| compound | symmetry | functional | shear modulus [GPa] | E [GPa] |
|---|---|---|---|---|
| BaCaCoN2 | C2/m | r2SCAN | 25 | 65 |